DFT results

PBEsol (partly with r2SCAN force constants) + T-matrix and Boltzmann transport gives titanium on the carbon site (Ti_{C}) in 4H-SiC (4H polytype, C(h) site, +1 charge state, 1 unpaired electron, off-site Ti akin to an interstitial adjacent to a vacancy, 1×10^20 cm⁻³ defects, no phonon–carrier scattering, directional average) (remark: the same calculation in r2SCAN missed its lab check on dopants that give free carriers; leaves out scattering by the defect's spin or reorientation; from a small supercell, whose images affect the defect strongly) a κ_L (300 K, defect mass perturbation only) of 258 W m-1 K-1.

PBEsol (partly with r2SCAN force constants) + T-matrix and Boltzmann transport gives carbon on the oxygen site (C_{O}) in α-Ga2O3 (q = -1, S = 1/2, no electron-phonon scattering, defect density 1e20 cm⁻³, orientational average) (remark: the same calculation in r2SCAN missed its lab check on dopants that give free carriers; the defect's scattering is probably a little low; leaves out scattering by the defect's spin or reorientation; the change in the bonds probably reaches beyond the atoms calculated) a lattice thermal conductivity κ_L at room temperature for a boundary mean free path of 20 nm of 5.46 W m-1 K-1, a lattice thermal conductivity κ_L at room temperature for a boundary mean free path of 100 nm of 8.32 W m-1 K-1 and a lattice thermal conductivity κ_L at room temperature for a boundary mean free path of 1000 nm of 12.2 W m-1 K-1.